* PO* on Ru(10-15): rev-vdW-DF2 net Bader charge on the adsorbate -0.49 e, work function change on adsorption (one adsorbate per 1.35 nm²) 0.20 eV, highest harmonic wavenumber of the adsorbate 896 cm-1
* MoH2Cp adsorbed on Mo(111): rev-vdW-DF2 net Bader charge on the adsorbate -0.62 e, work function change on adsorption (one adsorbate per 1.2 nm²) -0.47 eV, highest harmonic wavenumber of the adsorbate 3154 cm-1
* Si2H6 on hydroxylated α-cristobalite SiO2(101) with 4.9 Q3 silanols per nm², adsorbed as the whole molecule, 0.61 per square nanometre: r2SCAN+rVV10 (remark: some Bader basins are ill defined) net Bader charge on the adsorbate 0.02 e
* Ir(CH2CHCH2)2(CH2CCH2)* on Ir(111): rev-vdW-DF2 net Bader charge on the adsorbate -0.18 e, work function change on adsorption (one adsorbate per 1.61 nm²) -0.94 eV, highest harmonic wavenumber of the adsorbate 3084 cm-1
* BuOH adsorbed on bare Cu2O(111), adsorbed as the whole molecule, 0.81 per square nanometre: r2SCAN+rVV10 net Bader charge on the adsorbate 0.04 e, vacuum level shift on adsorption -0.66 eV
* Ru(CO)3 adsorbate on Ru/Si-terminated RuSi(110) in the CsCl structure: rev-vdW-DF2 net Bader charge on the adsorbate -0.68 e, work function change on adsorption (one adsorbate per 0.97 nm²) 0.57 eV, highest harmonic wavenumber of the adsorbate 1996 cm-1
* H2S adsorbed on β-Si3N4(0001) with 6.0 NH2 and 6.0 NH per nm², coverage 0.67 per nm², intact: r2SCAN+rVV10 net Bader charge on the adsorbate -0.05 e, vacuum level shift on adsorption 0.45 eV
* MoCl5(ads) on freestanding ML-MoS2, adsorbed as the whole molecule, 0.72 per square nanometre: r2SCAN+rVV10 net Bader charge on the adsorbate -0.06 e, vacuum level shift on adsorption 0.01 eV, magnitude of the adsorbate's Hirshfeld spin moment 1.02 μB
* surface-bound Rh(c-CH2CH2CHCHCH2CHCHCH) on Rh (111): rev-vdW-DF2 net Bader charge on the adsorbate 0.35 e, work function change on adsorption (one adsorbate per 1.01 nm²) -1.34 eV, highest harmonic wavenumber of the adsorbate 3055 cm-1
* acetylacetone (enol) adsorbed on aminated monoclinic HfO2(001), with 3.8 bridging NH2 and 3.8 bridging OH per nm², coverage 0.95 per nm², intact: r2SCAN+rVV10 (remark: the surface is metastable, as it has a lower form; at best metastable, as a reacted form is lower in r2SCAN+rVV10) net Bader charge on the adsorbate -0.01 e, vacuum level shift on adsorption -0.95 eV
* SiMe2(NMe2)2 adsorbed on TiN(111), with a full layer of O in the places of the next N, coverage 1.08 per nm², intact: r2SCAN+rVV10 (remark: an idealized termination; a bond of the surface opens) net Bader charge on the adsorbate 0.22 e, work function change on adsorption -3.27 eV
* AlCl3 adsorbed on clean tetragonal W2N(001) (β-Mo2N type), adsorbed as the whole molecule, 0.68 per square nanometre: r2SCAN+rVV10 (remark: the surface is metastable, as it has a lower form; at best metastable, as a reacted form is lower in r2SCAN+rVV10) net Bader charge on the adsorbate -0.33 e, work function change on adsorption 0.36 eV
* Ta(CH2)(CH3)2Cl2 adsorbed on N-terminated ε-TaN(10-11): rev-vdW-DF2 net Bader charge on the adsorbate -0.86 e, work function change on adsorption (one adsorbate per 1.12 nm²) -0.14 eV, highest harmonic wavenumber of the adsorbate 2996 cm-1
* SiH3SiHSiH3 adsorbed on Si-terminated ZrSi2(021) (axes c < a < b): rev-vdW-DF2 net Bader charge on the adsorbate -0.29 e, work function change on adsorption (one adsorbate per 0.92 nm²) -0.40 eV, highest harmonic wavenumber of the adsorbate 2162 cm-1
* ZrCl4 on mono-H-terminated Si(100)-(2×1), both dimer atoms carrying one H each, adsorbed as the whole molecule, 0.85 per square nanometre: r2SCAN+rVV10 net Bader charge on the adsorbate -0.05 e, vacuum level shift on adsorption 0.40 eV
* SiH2(NMe2)2 adsorbed on bare Cu(111), adsorbed as the whole molecule, 1.14 per square nanometre: r2SCAN+rVV10 net Bader charge on the adsorbate -0.04 e, work function change on adsorption -1.42 eV